Crystal  System  Functional  Remark  Formation energy spread (1σ) over sites at charge +2 [eV]
V_O defect in amorphous InGaZnO₄ with a low density of 5.53 g/cm³  Fermi energy at E_C, chemical potential set by ½O₂  HISS  a learned potential made the glass; not checked against measurements  0.67